Calculated properties

compound  system  method  remark  result
Ru(0001) (clean surface)  reaction Ir(MeCp)(chd) → C12H14Ir* + H* (by C-H scission; Ir(MeCp)(chd) = (1,3-cyclohexadiene)(methylcyclopentadienyl)iridium), surface cell area 1.01 nm², p = 10 Pa  transition-state theory on r²SCAN+rVV10  this method missed its lab check on sticking probabilities; a higher saddle may lie on the way; crowded by its periodic images; with estimated vibrations  log10 of the reverse rate constant in s⁻¹ (250 °C) -0.2; log10 of the reaction probability per collision (250 °C) 0.0
bare W(110)  reaction MoO2Cl2 → MoOCl2* + O* at a full inhibitor layer of ethanol (bound by EtOH → C2H5O* + ½ H2; 6.7 per nm²), less one molecule per cell,, 1.48 nm² cell, gas at 10 Pa  transition-state theory on rev-vdW-DF2//r²SCAN+rVV10  not checked against measurements; from a constrained structure, not a true saddle; other bonds change too; the reference layer relaxed to a lower form; the top may be a constrained point on the way into the layer; the top of the way in, as none of the reaction's own was located; with estimated vibrations  log10 of the reverse rate constant in s⁻¹ (400 °C) -7.4
distorted cubic TaN(100), bare  reaction MoCl5 → MoCl4* + Cl* at a full inhibitor layer of pyridine (bound by pyridine → C5H4N* + ½ H2; 5.2 per nm²), surface cell area 1.54 nm², p = 10 Pa  transition-state theory on optB88-vdW//r²SCAN+rVV10  not checked against measurements; a product has no bond to the surface, and might desorb; each molecule is taken to wait as the bound ion; from a constrained structure, not a true saddle; its electronic state is in doubt; the ideal slab's distortion is peculiar to this cell; the reference layer relaxed to a lower form; with estimated vibrations  log10 of the reverse rate constant in s⁻¹ (400 °C) 12.3
wz-CoO(0001) with 5.7 bridging OH nm⁻², as a model of the native oxide on cobalt  reaction MoCl5 → MoCl4* + Cl* at a full inhibitor layer of 3-hexyne (bound by hexyne + H* → C6H11*; 2.8 per nm²), less one molecule per cell,, surface cell area 1.40 nm², p = 10 Pa  transition-state theory on rev-vdW-DF2//r²SCAN+rVV10  not checked against measurements; a surface atom is drawn up, over an unknown barrier; this method nearly closes the oxide's gap; with estimated vibrations  log10 of the reverse rate constant in s⁻¹ (400 °C) 9.3
bare TiN(100)  reaction [C2H5S]* + Ru(tmm)(CO)3 → [C2H5S]Ru(tmm)(CO)2* + CO (Ru(tmm)(CO)3 = tricarbonyl(trimethylenemethane)ruthenium) at a full inhibitor layer of diethyl disulfide (bound by Et2S2 → 2 C2H5S*; 2.8 per nm²), 1.78 nm² cell, gas at 10 Pa  transition-state theory on rev-vdW-DF2//r²SCAN+rVV10  not checked against measurements; a higher saddle may lie on the way; from a constrained structure, not a true saddle; other bonds change too; with estimated vibrations  log10 of the reverse rate constant in s⁻¹ (250 °C) 5.6
Mo(110) (clean surface)  reaction Ru(tmm)(CO)3 → C7H5O3Ru* + H* (by C-H scission; Ru(tmm)(CO)3 = tricarbonyl(trimethylenemethane)ruthenium) at a full inhibitor layer of acetic acid (bound by AcOH → C2H3O* + O* + ½ H2; 3.9 per nm²), less one molecule per cell,, surface cell area 1.54 nm², p = 10 Pa  transition-state theory on optB88-vdW//r²SCAN+rVV10  not checked against measurements; no path to this product was searched; with estimated vibrations  log10 of the reverse rate constant in s⁻¹ (250 °C) 4.4
Cu(100) (clean surface)  reaction [C4H9S]* + Hf(NMe2)4 → NMe2* + [C4H9S]Hf(NMe2)3* (Hf(NMe2)4 = tetrakis(dimethylamido)hafnium) at a full inhibitor layer of butanethiol (bound by BuSH → C4H9S* + ½ H2; 5.9 per nm²), surface cell area 1.01 nm², p = 10 Pa  transition-state theory on r²SCAN+rVV10  not checked against measurements; a higher saddle may lie on the way; a product has no bond to the surface, and might desorb; a surface atom is drawn up, over an unknown barrier; an inhibitor lifts off the surface, over an unknown barrier; from a constrained structure, not a true saddle; includes a rearrangement of the surface; the top may be a constrained point on the way into the layer; with estimated vibrations  log10 of the reverse rate constant in s⁻¹ (250 °C) 8.1
Si(100)-(2×1) with two Cl per dimer, one on each dimer atom  reaction Cl* + Hf(NEtMe)4 → NEtMe* + HfCl(NEtMe)3 (Hf(NEtMe)4 = tetrakis(ethylmethylamido)hafnium), surface cell area 1.18 nm², p = 10 Pa  transition-state theory on optB88-vdW//r²SCAN+rVV10  r2SCAN+rVV10 missed its lab check on sticking probabilities; a lower path may exist  log10 of the reverse rate constant in s⁻¹ (250 °C) 11.9; log10 of the reaction probability per collision (250 °C) -12.6
a-HfO2 (6.7 OH/nm²)  reaction MoCl5 → MoCl4* + Cl* at a full inhibitor layer of trimethoxy(propyl)silane (bound by Si(nPr)(OMe)3 + H* → SiC5H13O2* + CH4O; 2.5 per nm²), surface cell area 1.19 nm², p = 10 Pa  transition-state theory on r²SCAN+rVV10  not checked against measurements; a product has no bond to the surface, and might desorb; a surface atom is drawn up, over an unknown barrier; from a constrained structure, not a true saddle; one patch of a glass that a learned potential made; with estimated vibrations  log10 of the reverse rate constant in s⁻¹ (400 °C) -10.5
amorphous WO3 with 4.1 OH per nm² (a model of tungsten's native oxide)  reaction O-H* + MoO2Cl2 → O-MoO2Cl* + HCl at a full inhibitor layer of trimethoxy(propyl)silane (bound by Si(nPr)(OMe)3 + H* → SiC5H13O2* + CH4O; 2.0 per nm²), 1.46 nm² cell, gas at 10 Pa  transition-state theory on optB88-vdW//r²SCAN+rVV10  not checked against measurements; a product has no bond to the surface, and might desorb; a surface atom is drawn up, over an unknown barrier; from a constrained structure, not a true saddle; one patch of a glass that a learned potential made; with estimated vibrations  log10 of the reverse rate constant in s⁻¹ (400 °C) 9.7
hydroxylated (-111) surface of monoclinic ZrO2, with 4.5 bridging OH groups per nm²  reaction [C2H5O]* + MoCl5 → Cl* + [C2H5O]MoCl4 at a full inhibitor layer of ethanol (bound by EtOH + OH* → C2H5O* + H2O; 4.5 per nm²), surface cell area 1.33 nm², p = 10 Pa  transition-state theory on r²SCAN+rVV10  not checked against measurements; from a constrained structure, not a true saddle; in the adsorbed product the ligand only bridges to the surface; the top may be a constrained point on the way into the layer; with estimated vibrations  log10 of the reverse rate constant in s⁻¹ (400 °C) 1.3
amorphous Si3N4 with 4.3 NH2 and 4.3 NH per nm², carrying the product of N-H* + MoCp2H2 → N-MoH2(C5H5)* + CpH  reaction MoH2(C5H5)* + H2 → MoH3(C5H5)* + H* (with that H on an atom that held the fragment), 1.16 nm² cell, gas at 10 Pa  transition-state theory on HSE06-D3(BJ)//r²SCAN+rVV10  not checked against measurements; its edge-sharing tetrahedra may be unusually reactive; one patch of a glass that a learned potential made; the slab has a lower form  log10 of the reverse rate constant in s⁻¹ (250 °C) 7.6
a-Al2O3 (7.2 OH/nm²)  reaction O-H* + GaCl3 → O-GaCl2* + HCl at a full inhibitor layer of (dimethylamino)trimethylsilane (bound by SiMe3(NMe2) + H* → SiC3H9* + C2H7N; 2.7 per nm²), surface cell area 1.11 nm², p = 10 Pa  transition-state theory on optB88-vdW//r²SCAN+rVV10  not checked against measurements; one patch of a glass that a learned potential made; the slab has a lower form; with estimated vibrations  log10 of the reverse rate constant in s⁻¹ (250 °C) 8.5; Arrhenius activation energy of desorption of the gaseous product (250 °C) 0.30 eV; log10 of the rate constant of desorption of the gaseous product in s⁻¹ (250 °C) 12.0